Q: What does r2SCAN give for SnSi2O6 in C2/c?
A: The hole effective mass at 3 degrees from the crystallographic c direction is 1.9 m₀, the hole eff. mass (b direction) is 17 m₀ and the m$_h$ at 3° to the (100) plane normal is 32 m₀.

Q: What does r2SCAN give for KZn(HSO4)(SO4)·2H2O in P1, No. 1?
A: The m$_h$* (2° from a) is 7.2 m₀ and the hole effective mass along a direction 17° from [011] is 18 m₀.

Q: What does r2SCAN+rVV10 give for PrHBrCl in No. 160?
A: The in-plane (ab) hole effective mass is 1.8 m₀ and the hole effective mass along [001] is 1.6 m₀.

Q: What does r2SCAN+rVV10 give for CsBiSnTe$_3$ in No. 11?
A: The hole eff. mass (b direction) is 0.35 m₀, the hole effective mass along a direction 11° from [101] is 1.1 m₀ and the hole effective mass along a direction 3° from [10$\bar{1}$] is 3.4 m₀.